DFT results

We ran PBEsol on Ru3O (space group P-31c) and found that its near-Fermi-level density of states (DOS, window half-width ≈ 0.4 eV) is 0.776 states/eV per atom. When Bi2SbTe3 (space group P-3m1) is calculated with PET-OMat-S (machine-learned potential) (remark: doubtful: it relaxed to a cell whose proportions differ from the given one's by over 8%), the ΔE_f is -0.04 eV per atom. When CGe4Si7 (space group Cm) is calculated with SevenNet-0 (machine-learned potential), the θ_D^el is 370.6 K. We ran HSE06@PBE on A-type La2O3 (+3% biaxial (0001) strain at constant perpendicular cell length) and found that its computed minimum direct band gap is 5.907 eV. In the lab, La2O3 (C-form, Ia-3) shows an optical gap of 5.6 eV (film, onset of strong absorption, UV absorption edge). We ran LDA on Ta4NbC5 (space group R-3m) (+1% biaxial strain in the (0001) plane) and found that its a-axis length is 3.161 angstrom, its c-axis lattice parameter is 38.04 angstrom, its theoretical density is 13.27 g/cm^3, its mean distance to the closest neighbouring atom is 2.219 angstrom, its minimum distance from C to its nearest neighbors is 2.212 angstrom and its maximum first-shell C–neighbour separation r_max is 2.230 angstrom. When WP (space group P-6m2) is calculated with PBEsol, the near-Fermi-level density of states (DOS, window half-width ≈ 0.2 eV) is 0.379 states/eV per atom, the Fermi-surface average of v_F is 6.872 10⁵ m/s, the Voigt–Reuss–Hill shear modulus is 152.4 GPa, the VRH Young's modulus is 382.3 GPa, the second-order elastic constant C11 is 394.4 GPa and the second-order elastic constant C12 is 145.4 GPa. When Zr3AlC2 (space group P63/mmc) (in the unit cell of Ti3AlC2) is calculated with PBE, the near-Fermi-level density of states (DOS, window half-width ≈ 0.4 eV) is 0.412 states/eV per atom. When Hg3ZnS2Se2 (space group Cm) (on the lattice of Cd3ZnS2Se2) is calculated with HSE03, the computed electronic band gap is 0.48 eV.